First-principles data

Ca2HfP2Br2 (R-3m); r²SCAN+rVV10; volume 24.8 Å³ per atom